Calculated properties

## Tl<sub>5</sub>Cd<sub>3</sub>Cl<sub>12</sub> (P-62m, no. 189)
r2SCAN+rVV10 results
computed band gap with spin-orbit coupling: 0.00 eV

## Zr3TaNi2 (Fmm2)
r2SCAN results
computed band gap with spin-orbit coupling: 0.00 eV

## HoAu<sub>2</sub>In (Fm-3m, no. 225)
r2SCAN results
remark: 4f levels left out
computed band gap with spin-orbit coupling: 0.00 eV

## RhIrZnSi (F-43m)
r2SCAN results
computed band gap with spin-orbit coupling: 0.00 eV

## CuAu2 (C2/m)
r2SCAN results
computed band gap with spin-orbit coupling: 0.00 eV

## Sb<sub>2</sub>AsP (Pm, no. 6)
HSE06 results
computed band gap with spin-orbit coupling: 0.00 eV

## LaRuIrB<sub>2</sub> (I-4m2, no. 119)
r2SCAN results
computed band gap with spin-orbit coupling: 0.00 eV

## Ag<sub>2</sub>CrTe<sub>4</sub> (Imma, no. 74)
r2SCAN+rVV10 results
computed band gap with spin-orbit coupling: 0.00 eV